First-principles data

PBE0-D3(BJ)//ωB97X-D3(BJ) gives the reactant complex of the gas-phase ligand exchange Si(CH3)3(N(CH3)2) + Zn(C2H5)2 → Si(CH2CH3)(CH3)2(N(CH3)2) + Zn(C2H5)(CH3) (multiplicity = 1) (remark: not checked against measurements) a H − H(separated reactants) at 298 K of -35.6 kJ mol⁻¹.
ωB97M-V//ωB97X-D3(BJ) gives the pre-reactive complex for gas-phase ligand exchange between PtF6 and AlCl3 to form PtClF5 and AlCl2F (total spin 1) (remark: not checked against measurements; strong spin-orbit coupling is left out) a H − H(separated reactants) at 298 K of -279.7 kJ mol⁻¹.
ωB97M-V//ωB97X-D3(BJ) gives the product-side complex on the gas-phase pathway from NH3 + Si(OCH3)(OSiH3)3 to CH3OH + Si(NH2)(OSiH3)3 (singlet; second reactant: a molecular model of a methoxy group; surface modeled: silica) (remark: not checked against measurements) a H − H(separated reactants) at 298 K of 16.4 kJ mol⁻¹.
PBE0-D3(BJ)//ωB97X-D3(BJ) gives the precursor complex for the gas-phase WOCl4 + SiH2 → WO(SiH2Cl)Cl3 insertion (multiplicity = 1) (remark: not checked against measurements) a H − H(separated reactants) at 298 K of -98.1 kJ mol⁻¹.